Simulation summary

Task: estimate the DFT-LDA result for a two-dimensional crystal of Sn4S4Te3Se.
Answer: a-axis length 7.500 angstrom, ⟨dNN⟩ 2.667 angstrom and vertical height h between the lowest and highest atoms 3.327 angstrom

Task: estimate the DFT (PBEsol) result for YScAl2N4 (space group Pmm2).
Answer: cell volume per atom 11 Å^3/atom

Q: What does DFT (PBE) give for ZrGa8 (space group I4/mmm)?
A: The mass density is 6.541 g/cm³, the ⟨dNN⟩ is 2.907 angstrom, the a-axis length is 9.132 angstrom, the cell length c is 3.951 angstrom and the ⟨dNN⟩ (Zr site, 12-fold coordination) is 2.972 angstrom.

Q: What does DFT (PBEsol) give for YSc2BN4 (space group I-4m2)?
A: The mass density is 4.538 g/cm³, the ⟨dNN⟩ is 1.904 angstrom, the a-axis length is 4.644 angstrom, the cell length c is 8.336 angstrom and the ⟨dNN⟩ (B site, 6-fold coordination) is 2.074 angstrom.

Task: estimate the DFT (PBEsol) result for YbSi (space group Cmcm) (biaxially strained by +3% in the (100) plane, cell otherwise fixed).
Answer: theoretical electronic band gap 0.0 eV

Task: estimate the GFN1-xTB (tight binding) result for WSSe (space group P-6m2) (ordered, space group P-6m2, 35% unlike pairs).
Answer: relative energy taking the P-6m2 atomic ordering with 30% unlike-species pairs as zero 4.911 meV/atom

Q: What does DFT (PBEsol) give for PtNiS2 (space group Pmmm) (biaxially strained by +1.5% in the (001) plane) (remark: doubtful)?
A: The DOS near EF (about ±0.2 eV) is 0.172 states/eV per atom and the Fermi velocity averaged over the Fermi surface is 2.418 10⁵ m/s.

Q: What does GW (G₀W₀@PBE) give for perovskite-type rubidium niobate (space group Amm2) (uniaxial ε_[001] = +2.4%, ε⊥ = 0)?
A: The theoretical electronic band gap is 3.8 eV.

Task: estimate the DFT (PBE) result for wurtzite-derived orthorhombic zinc tin nitride (space group Pna21).
Answer: cell volume per atom 14 Å^3/atom

Q: What does DFT (PBE) give for cubic SrVO3 (space group Pm-3m) (spins alternating (110) planes)?
A: The DOS near EF (about ±0.4 eV) is 0.343 states/eV per atom and the energy relative to the ferromagnetically initialized configuration is -4.50 meV per V atom.

Task: estimate the SevenNet-0 (machine-learned potential) result for Ga3AlAs2Sb2 (space group Cm).
Answer: formation energy from the elements -0.3 eV per atom

Q: What does PET-MAD-S 1.6 (machine-learned potential) give for WMo3C4 (space group Imm2) (+1.5% shear deformation between [001] and [010])?
A: The E_strained − E_unstrained is 0.908 meV/atom and the shearing stress is 2.099 GPa.